Simulation summary

optB88-vdW//r2SCAN+rVV10 run on bare W(110), pentakis(dimethylamido)tantalum adsorbed on a full inhibitor layer of butanethiol (bound by BuSH → C4H9S* + ½ H2; 6.1 per nm²), less one molecule per cell,, 1.48 nm² cell (remark: not checked against measurements; the reference layer relaxed to a lower form) finished: molecular ΔE_ads (negative for binding) = -0.90 eV
transition-state theory on rev-vdW-DF2//r2SCAN+rVV10 run on amorphous HfO₂ surface bearing 6.7 OH groups per nm², reaction Hf(NMe2)4 → HfC8H24N4(H)* (in which the surface's O-H bond parts, with what it took from the surface in brackets; Hf(NMe2)4 = tetrakis(dimethylamido)hafnium) at a full inhibitor layer of 1-hexyne (bound by BuCCH + OH* → C6H9* + H2O; 5.0 per nm²), less one molecule per cell,, 1.19 nm² slab cell, gas phase at 10 Pa (remark: not checked against measurements; from a constrained structure, not a true saddle; one patch of a glass that a learned potential made; the top may be a constrained point on the way into the layer; with estimated vibrations) finished: Arrhenius E_a of the reaction from the adsorbed state at 250 °C = 0.60 eV, log k (base 10, k in s⁻¹) for the surface reaction from the adsorbed state at 250 °C = 1.7, log10 of the reverse rate constant in s⁻¹ at 250 °C = 9.3, log10 of the forward turnover frequency in s⁻¹ at 250 °C, neglecting the reverse reaction = -7.7
transition-state theory on ωB97M-V//r2SCAN+rVV10 run on methylated amorphous SiO2 (a model of SiOCH), with 2.8 Si-CH3 and 1.4 OH per nm², carrying the product of O-H* + Mo(MeCp)(CO)2(NO) → O-Mo(CO)2(NO)* + MeCpH, reaction Mo(CO)2(NO)* + H2 → MoH(CO)2(NO)* + H* (with that H on an atom that held the fragment), 1.45 nm² slab cell, gas phase at 10 Pa (remark: not checked against measurements; one patch of a glass that a learned potential made; the product can fall back, so it assumes a further step that takes 1 s; the slab may have a lower form; with estimated vibrations) finished: lg(r_net / s⁻¹) per site, competing pathways excluded, T = 150 °C = -19.4, lg(r_net / s⁻¹) per site, competing pathways excluded, T = 250 °C = -17.9, lg(r_net / s⁻¹) per site, competing pathways excluded, T = 350 °C = -16.9, lg(r_net / s⁻¹) per site, competing pathways excluded, T = 450 °C = -16.2
transition-state theory on r2SCAN+rVV10 run on bare TiN(100), reaction GaCl3 → GaCl2* + Cl* at a full inhibitor layer of aniline (bound by aniline → C6H6N* + ½ H2; 4.5 per nm²), less one molecule per cell,, 1.78 nm² cell, gas at 10 Pa (remark: not checked against measurements; from a constrained structure, not a true saddle; no saddle was found; with estimated vibrations) finished: lg of the reactive collision probability at the surface at 250 °C = 0.0
transition-state theory on rev-vdW-DF2//r2SCAN+rVV10 run on clean (010) surface of orthorhombic NiSi (Pnma, b < a and b < c), reaction Hf(NMe2)4 → C8H23HfN4* + H* (by C-H scission; Hf(NMe2)4 = tetrakis(dimethylamido)hafnium), 1.13 nm² slab cell, gas phase at 10 Pa (remark: this method missed its lab check on sticking probabilities; assumes that the H is carried off; crowded by its periodic images; the slab has a lower form; with estimated vibrations) finished: lg(r_net / s⁻¹) per site, competing pathways excluded, T = 150 °C = -1.7, lg(r_net / s⁻¹) per site, competing pathways excluded, T = 250 °C = 1.0, lg(r_net / s⁻¹) per site, competing pathways excluded, T = 350 °C = 2.8, lg(r_net / s⁻¹) per site, competing pathways excluded, T = 450 °C = 3.5
r2SCAN+rVV10 run on pristine Si–Co–Si trilayer-terminated CoSi₂(111), tetrakis(dimethylamido)hafnium adsorbed on a full inhibitor layer of aniline (bound by aniline → C6H6N* + H*; 3.6 per nm²), less one molecule per cell,, surface cell area 1.10 nm² (remark: not checked against measurements) finished: molecular ΔE_ads (negative for binding) = -0.96 eV
transition-state theory on optB88-vdW//r2SCAN+rVV10 run on hydroxylated hexagonal La2O3(0001), with 10.0 OH per nm², reaction O-H* + HfCp(NMe2)3 → O-Hf(NMe2)3* + CpH (HfCp(NMe2)3 = (cyclopentadienyl)tris(dimethylamido)hafnium), 1.20 nm² cell, gas at 10 Pa (remark: r2SCAN+rVV10 missed its lab check on sticking probabilities; a lower path may exist; includes a rearrangement of the surface; other bonds change too; the slab has a lower form; the surface has many forms, and lower ones may exist; with estimated vibrations) finished: lg(r_net / s⁻¹) per site, competing pathways excluded, T = 150 °C = 2.2, lg(r_net / s⁻¹) per site, competing pathways excluded, T = 250 °C = 0.7, lg(r_net / s⁻¹) per site, competing pathways excluded, T = 350 °C = -0.3, lg(r_net / s⁻¹) per site, competing pathways excluded, T = 450 °C = -1.0
rev-vdW-DF2//r2SCAN+rVV10 run on clean (0001) surface of ruthenium, reaction [C4H10Si]* + Ru(tmm)(CO)3 → [C4H10Si]Ru(tmm)(CO)2* + CO (Ru(tmm)(CO)3 = tricarbonyl(trimethylenemethane)ruthenium) at a full inhibitor layer of butylsilane (bound by SiH3(nBu) → SiC4H10* + H2; 6.3 per nm²), less one molecule per cell,, surface cell area 1.57 nm² (remark: not checked against measurements; a structure isn't fully relaxed; from a constrained structure, not a true saddle; the reference layer relaxed to a lower form) finished: energy of the transition state with respect to the separated reactants = 6.48 eV, reaction barrier from the adsorbed state = 6.85 eV
transition-state theory on r2SCAN+rVV10 run on θ-TaN(0001) with 1 ML NH on the next-layer N sites, bis(ethylcyclopentadienyl)ruthenium adsorbed, surface cell area 0.89 nm² (remark: not checked against measurements; a structure isn't fully relaxed; crowded by its periodic images) finished: Arrhenius E_a for molecular desorption at 250 °C = 0.95 eV, log10 of the prefactor of molecular desorption in s⁻¹ at 250 °C = 17.6, log10[k_des,mol (s⁻¹)] at 150 °C = 6.2, log10[k_des,mol (s⁻¹)] at 250 °C = 8.4, log10[k_des,mol (s⁻¹)] at 350 °C = 9.9, log10[k_des,mol (s⁻¹)] at 450 °C = 10.9
transition-state theory on HSE06-D3(BJ)//r2SCAN+rVV10 run on hydroxylated monoclinic ZrO2(-111), with 4.5 bridging OH per nm², carrying the product of O-H* + MoO2(acac)2 → O-MoO2(acac)* + Hacac, reaction MoO2(acac)* + H2 → MoHO2* + Hacac, 1.33 nm² slab cell, gas phase at 10 Pa (remark: not checked against measurements) finished: Arrhenius E_a of the reaction from the adsorbed state at 250 °C = 1.48 eV, log k (base 10, k in s⁻¹) for the surface reaction from the adsorbed state at 250 °C = -2.7, log10 of the reverse rate constant in s⁻¹ at 250 °C = 7.0, Arrhenius-form activation energy for release of the gaseous product from the surface at 250 °C = 0.69 eV, decadic logarithm of the rate constant for release of the gaseous product from the surface in s⁻¹ at 250 °C = 11.2, lg of the reactive collision probability at the surface at 250 °C = -15.6
transition-state theory on r2SCAN+rVV10 run on bare Cu(100), reaction C4H9S* → C4H9* + S* at a full inhibitor layer of butanethiol (bound by BuSH → C4H9S* + ½ H2; 5.9 per nm²), 1.01 nm² cell (remark: this method missed its lab check on layers' densities and losses; with estimated vibrations) finished: Arrhenius activation energy in the forward direction at 250 °C = 0.75 eV, log10(A/s⁻¹) for the forward reaction at 250 °C = 13.5, log10(k_f/s⁻¹) at 250 °C = 6.3, log10 of the forward turnover frequency in s⁻¹ at 250 °C, neglecting the reverse reaction = 6.3
transition-state theory on r2SCAN+rVV10 run on clean (110) surface of molybdenum, reaction C5H15N2Si* → CH3* + C4H12N2Si* at a full inhibitor layer of tris(dimethylamino)(methyl)silane (bound by SiMe(NMe2)3 → SiC5H15N2* + C2H6N*; 1.3 per nm²), surface cell area 1.54 nm² (remark: this method missed its lab check on layers' densities and losses; a higher saddle may lie on the way; the products may lie far above their lowest places; with estimated vibrations) finished: log10 of the reverse rate constant in s⁻¹ at 250 °C = 7.7